DFT results

[LDA] CSi in P63/mmc, #194, cell parameters taken from GeC: reciprocal of the direction-averaged inverse hole effective mass = 0.566 m_0; vs measured: unstrained CSi (phase not stated): hole mass = 1 m_e
[PBEsol] CsHf2LuO6 in Amm2, #38, at p = 1.5 GPa: reciprocal of the direction-averaged inverse hole effective mass = 1.685 m_0
[PBE] F4H3K in R-3c, #167, +4.5% [1-100] uniaxial strain (remark: doubtful): reciprocal of the direction-averaged inverse hole effective mass = 8.974 m_0
[PBEsol] ordered PbZr0.5Ti0.5O3 in P4/mmm, #123: reciprocal of the direction-averaged inverse hole effective mass = 0.432 m_0
[PBEsol] BaPbN2C2S2Cl2 in Pm, -2.4% uniaxial strain along [010], other dimensions held (remark: doubtful): reciprocal of the direction-averaged inverse hole effective mass = 0.893 m_0
[PBE] Li2O6PTa in R-3, #148: reciprocal of the direction-averaged inverse hole effective mass = 3.518 m_0, Hill shear modulus = 125.0 GPa, E_VRH = 305.4 GPa, elastic modulus C11 = 340.1 GPa, elastic modulus C12 = 55.90 GPa
[LDA] O2PbSn, nanosheet, in-plane uniaxial ε = +2%, ⊥ shortest lattice translation: reciprocal of the direction-averaged inverse hole effective mass = 4.531 m_0, E_strain = 0.397 meV atom⁻¹, σ_2D (uniaxial, tensile positive) = 0.154 N/m
[PBEsol] MgS in P63mc, #186, ε_biax = +3% in the (0001) plane, all other strains zero: reciprocal of the direction-averaged inverse hole effective mass = 0.673 m_0, E_strain = 16.14 meV atom⁻¹, mean biaxial stress (tension positive) = 3.620 GPa
[r2SCAN] Na3InF6 in Fm-3m (remark: doubtful): reciprocal of the direction-averaged inverse hole effective mass = 2.846 m_0
[LDA] I3Sb in P63, #173: reciprocal of the direction-averaged inverse hole effective mass = 0.951 m_0
[PBEsol] cubic perovskite CaO3Ti (remark: doubtful): reciprocal of the direction-averaged inverse hole effective mass = 1.126 m_0
[PBE] MgSe3Zn2 in P3m1, #156: reciprocal of the direction-averaged inverse hole effective mass = 0.348 m_0